According to r2SCAN, an O vacancy near the interfaces of Hf<sub>0.5</sub>Zr<sub>0.5</sub>O<sub>2</sub> over SiO<sub>2</sub> on Si(001) (2.2 Å into amorphous SiO<sub>2</sub> from interface 4, the lower (001) face of Si against SiO<sub>2</sub>, site bonded to 2 Si) (remark: one site in one model; one charge is only metastable; the same calculation in HSE06 missed its lab check) has a +1/0 trap level above the silicon valence band edge of -0.58 eV.

According to ωB97X-D3(BJ), the reactant complex of the gas-phase ligand exchange Co(tmeda)Cl2 + SiH3N(CH3)2 → Co(N(CH3)2)(tmeda)Cl + SiH3Cl (quartet; tmeda: tetramethylethylenediamine) has an entropy minus the summed entropies of the isolated reactants, all at 1 bar and 298 K of -206.9 J/(mol K), a sum of Hirshfeld charges on the atoms of the first reactant of -0.05 e and a net spin population on the first reactant fragment of 2.93.

According to PBEsol, the band of the bend of OH bonded to three La (the 2nd highest in wavenumber of 3 such; one mode per cell) at the reacting site before the step O-HfCl3* + H2O → O-HfCl2(OH)* + HCl (earlier: HfCl4 binds at O-H and loses Cl as HCl) on hexagonal La<sub>2</sub>O<sub>3</sub>(0001) hydroxylated to 10.0 OH groups per nm² (lateral cell size 1.2 nm²) (remark: not checked against measurements; one of several forms of this termination; less sure, as it couples to atoms that were held) has an infrared intensity I<sub>⊥</sub> (per cell, field perpendicular to the surface plane) of 24 km/mol.

According to r2SCAN with a full core hole, an O atom (neighbours Ga at 1.90 Å (which has 4 O), Zn at 1.97 Å (4 O), Zn at 2.03 Å (3 O), In at 2.17 Å (5 O); 2.61 Å from the defect) at an O vacancy (charge 0; the missing O was bonded to 1 Ga and 3 Zn; nearest metals Ga at 1.6 Å, Zn at 1.7 Å, Zn at 1.8 Å, Zn at 2.7 Å and Zn at 3.0 Å) in amorphous In-Ga-Zn oxide (In:Ga:Zn = 1:3:6) (remark: such values missed their lab check; a learned potential made the glass) has an oxygen K-edge absorption threshold shift ΔE relative to the same atom in the absence of the defect of -0.11 eV and a ΔE<sub>centroid</sub> (O K-edge XAS, relative to the same atom without the defect) of -0.03 eV.

According to r2SCAN ΔSCF, a pair made of a C dopant on a N site and a Ca dopant on an Al site in aluminum nitride (charge 0, atom: Ca with 4 N at 2.20 to 2.89 Å and 1 C at 2.22 Å, part of the defect) (remark: such values missed their lab check, which had only other elements) has a Ca 2p core-level shift with respect to Ca_Al in the -1 charge state of 1.12 eV, a Ca 2p BE shift due to initial-state effects, relative to the Ca-on-Al defect at q = -1 of 1.44 eV and a final-state contribution to the Ca 2p core-level shift relative to Ca on the Al site in charge state -1 of -0.32 eV.

According to r2SCAN, P6_3mc InN with a substitutional Si_In concentration of 4.5×10²⁰ cm⁻³ (1.39% of In sites) (periodic dopants in the neutral charge state, lattice vectors of the r2SCAN-relaxed undoped host, spin-orbit effects omitted) (remark: the same calculation in HSE06 missed its lab check) has an absorption-edge upshift ΔE (undoped host + jellium, same electron concentration n) of 1.351 eV, an optical effective mass m*<sub>opt</sub> of the dopant-free host with as many extra electrons and a uniform neutralizing background of 0.334 m_e and a bare plasma frequency ω<sub>p</sub> of the dopant-free host with equally many electrons in jellium of 1.36 eV.

According to HSE06, O-vacancy-assisted migration of O-site C in cubic yttria in Ia-3 (path: the lowest for long-range travel, charge -2) (remark: a rival form or path lies close; not checked against measurements) has an activation volume for migration (positive when the barrier increases with pressure) of 5.4 Å3, a lowest slope of migration energy vs. tensile biaxial strain in the (001) plane among hop orientations of -136 meV/%, a strain derivative of the migration barrier for biaxial strain in the (001) plane (tensile positive), maximum over orientations of 28 meV/%, a minimum strain derivative of the migration barrier over orientations, uniaxial stress along [110] (tensile strain positive) of -103 meV/% and a highest change in migration barrier per unit tensile strain over all orientations, uniaxial stress along [110] of 56 meV/%.

At the r2SCAN level, an O atom (bonded to 3 In and 1 Zn; 3.09 Å from the defect) at an O vacancy (charge 0; the missing O was bonded to 4 In; nearest metals In at 1.9 Å, In at 2.3 Å, In at 2.5 Å, In at 2.7 Å and Zn at 3.1 Å) in amorphous InZnO_x (In/Zn = 5/1) (remark: such values missed their lab check; a learned potential made the glass; it may ionize in a larger cell) shows a ¹⁷O quadrupolar coupling constant C_Q of -2.09 MHz and an asymmetry parameter of the nuclear quadrupole interaction of 0.88.

At the HSE06 on r2SCAN geometries level, a Ga atom (with a share of the trapped electrons; neighbours O at 1.90, 1.91 and 1.91 Å; nearest metal Ga at 2.54 Å; 1.88 Å from the defect) at an O vacancy (charge 0; the missing O was bonded to 3 Ga; nearest metals Ga at 1.5 Å, Ga at 1.9 Å, Ga at 2.1 Å, Zn at 3.2 Å and Zn at 3.6 Å) in amorphous GaZnO_x (Ga/Zn = 1/1) (remark: such values missed their lab check; a learned potential made the glass; includes a lasting rearrangement of the glass) shows a C_Q(⁷¹Ga) of -23.7 MHz and an asymmetry parameter of the nuclear quadrupole interaction of 0.49.

According to PBE0-D3(BJ)/SMD//B3LYP-D4, the aqueous cleavage of the In-As bond of In(OH)2(H2O)-AsH2 (a cluster model of InAs) by OH⁻ (1 further explicit water, etchant at 1 mol/L, hydrolysis) (remark: this method missed its lab check; the change with temperature is unreliable; the metal has fewer neighbors than in many solids, so may react far more easily than its film; the metal may hold too few waters; with so few waters the barrier may be far off; ωB97M-V's barriers on metals are below measured ones) has a log10 of the reaction rate per bond in 1/s from the Eyring equation at 80 °C with 1 M etchant of -3.8.

According to r2SCAN, a pair made of a Ti dopant on a Ga site and a H interstitial defect in monoclinic gallium(III) oxide (6-fold O-coordinated Ga site, mean distance 2.00 Å, total magnetic moment 0 μB for q = +2 and 1 μB for q = +1, metastable configuration for q = +1) (remark: the pair isn't bound at some charges; from an extrapolated curve; such values missed their lab check) has an E<sub>rel</sub> (q = +1, from the q = +2 geometry) of 0.79 eV and a Huang–Rhys factor on the q = +1 potential energy surface, starting from the q = +2 structure of 14.

According to HSE06 on r2SCAN geometries, a Ga atom (bonded to 4 O at 1.79 to 1.95 Å) in amorphous In-Ga-Zn oxide (In:Ga:Zn = 2:3:1) (defect-free, quenched sample 4) (remark: such values missed their lab check; a learned potential made the glass) has a C_Q(⁷¹Ga) of -18.8 MHz.

At the ωB97M-V/SMD//B3LYP-D4 level, Si–O bond cleavage in Si(OSiH<sub>3</sub>)<sub>2</sub>F-OSiH<sub>3</sub> (a cluster model of SiO<sub>2</sub>) by aqueous NH<sub>2</sub>OH attacking through its O atom (3 additional explicit water molecules, 1 M etchant, associative mechanism) (remark: this method missed its lab check) shows a gas-phase electronic component of the free-energy barrier at 25 °C of -0.8 kJ mol⁻¹, an implicit solvation contribution to the free energy barrier at 25 °C of 2.9 kJ mol⁻¹, a zero-point energy contribution to the Gibbs free energy of activation at 25 °C of 7.9 kJ mol⁻¹, a finite-temperature enthalpy correction to the Gibbs free energy barrier (without ZPVE) at 25 °C of -3.0 kJ mol⁻¹ and a -TΔS term in the Gibbs free energy barrier at 25 °C of 65.7 kJ mol⁻¹.

According to HSE06, a Nb dopant on an Al site in Al<sub>7</sub>GaN<sub>8</sub> in Cm (ordered alloy, Wyckoff position 4b, coordinated by 4 N at an average distance of 1.89 Å) has a luminescence band width at 300 K for capture of a hole by the defect with charge +1 of 0.64 eV.

According to BEEF-vdW on rev-vdW-DF2 geometries, an ordered monolayer of the carboxylic acid C7H5F9O2 (R-COOH → RCOO* + ½ H2, R = 1H,1H,2H,2H-perfluorohexyl) on Co(0001) (clean surface) (2.72 molecules per square nanometre, with 1 in the computational cell) (remark: not checked against measurements) has a monolayer formation energy per molecule from the uncoated substrate and the vapor (negative values favorable) of -1.11 eV and a work function of the bare surface of 5.14 eV.

At the DD-r2SCAN level, C on Al's site next to a vacancy of O in alpha-Al2O3 in R-3c (net spin 0 μB at charge +1 and 1 μB at charge 0, in a metastable form at charge +1) (remark: it has rearranged away from the named sites; one charge is never the lowest (negative U); such barriers missed their lab check, and real ones can be far lower) shows a classical barrier to electron trapping by the defect in charge state +1, from configuration-coordinate curves of 1.76 eV, a Marcus barrier height for electron trapping at the defect with charge +1 of 1.46 eV, a classical activation energy for hole capture at charge 0, from the CC diagram of 1.47 eV and a Marcus barrier height for hole trapping at the defect with charge 0 of 1.21 eV.

According to r2SCAN-D4//ωB97X-D3(BJ), the gas-phase silylation ScCp2Cl + SiH4 → Sc(SiH3)CpCl + CpH (remark: not checked against measurements; the saddle lies below the separated products) has an activation enthalpy at 298 K relative to the separated reactants on the singlet surface of 115.9 kJ mol⁻¹.

According to r2SCAN+rVV10, an isolated Fe adatom at the B-type step (triangular microfacet) on Hf(0001) (remark: the adatom is metastable, as it's lower once it enters or rearranges the surface; functionals disagree on its spin; the slab's magnetism may be an artefact) has an E<sub>step</sub> − E<sub>terrace</sub> (adatom at the lower step edge) of -0.716 eV.

According to HSE06, a pair made of a B dopant on a Ge site and a F interstitial defect in zincblende GeSi in F-43m (an ordered alloy, charge -1, spin 1/2, about Cs symmetry, nucleus: B with 4 Si at 2.02 to 2.09 Å, part of the defect, 4.92 Å from the atom with the most spin) (remark: this charge is never the stable one; probably depends on the cell's size) has a ¹¹B nuclear quadrupole coupling eQV_zz/h of -0.40 MHz, a nuclear quadrupole coupling asymmetry η of 0.18 and a Voronoi atomic spin population ρ of 0.001 electrons.

At the transition-state theory on r2SCAN+rVV10 level, the reaction Si-Si + NH3 → Si-NH2 + H-Si of one molecule with one Si-Si bond in Si-rich hydrogenated amorphous silicon nitride (a-SiN:H, 13 at.% H, Si<sub>52</sub>N<sub>56</sub>H<sub>16</sub> supercell) (at a single 2.43 Å bond chosen to give a low transition state, with the attacked Si bonded to 3 N and 1 Si and the departing Si bonded to 1 H, 2 N and 1 Si at 106°, 110° and 117° to the bond) (remark: not checked against measurements; the glass is a bond-switching model; other bonds change too; the highest of 2 saddles; leaves out any barrier to the bond's final parting; a higher saddle may lie on the way; no tunnelling or back reaction) shows a base-10 logarithm of the ZPE-inclusive rate prefactor in s⁻¹ at 25 °C of 14.6, a log10 of the rate constant in s⁻¹ from the pre-reaction complex at 400 °C of 1.7, a decadic logarithm of the rate in s⁻¹, normalised per bond, with the dissolved molecules in equilibrium with 1 bar of gas at 400 °C of -3.5, a base-10 logarithm of the ZPE-inclusive rate prefactor in s⁻¹ at 400 °C of 13.3, a log10 of the rate constant in s⁻¹ from the pre-reaction complex at 900 °C of 6.3 and a decadic logarithm of the rate in s⁻¹, normalised per bond, with the dissolved molecules in equilibrium with 1 bar of gas at 900 °C of 0.3.

According to rev-vdW-DF2, AlHBr<sub>2</sub>* dissociation to AlBr<sub>2</sub>* + H* on the (110) face of Al-terminated D0₂₃ (ZrAl3-type) ZrAl<sub>3</sub> (remark: this method puts whole depositions too far uphill) has a reaction energy for separately adsorbed reactants and products of 0.14 eV.

At the r2SCAN with HSE06 band edges + a polaron self-interaction correction level, a Ba dopant on an Al site in AlAs<sub>8</sub>Ga<sub>7</sub> in F-43m (ordered structure, atoms exchanged with the bulk elements) (remark: not converged with the cell's size; not checked against measurements) shows a midgap formation energy of 2.05 eV and a favored charge state for the Fermi level at the gap center of 0.00 e.

According to r2SCAN on r2SCAN+rVV10 geometries, a surface O atom (bonded to 2 Hf, and to Hf of the adsorbate; 0.2 Å below the adsorbate-free surface's top heavy atom) beside reacted Hf(NMe2)4 (turned into C8H25HfN4 (with H from the slab, on N and O)) on aminated m-HfO<sub>2</sub>(001) with 3.8 bridging NH<sub>2</sub>/nm² and 3.8 bridging OH/nm² (θ = 0.95 nm⁻²) (remark: the surface is metastable, as it has a lower form; other products may be lower) has an atoms-in-molecules (AIM) charge on O in the ground state of -1.30 e and a Bader charge of O with the core hole (hole charge included) of -0.79 e.

According to r2SCAN, hafnium disilicide in Cmcm (C49 structure, axes c < a < b, in tension along [010], other stresses relaxed) has a true stress at 30% elongation of 15.7 GPa.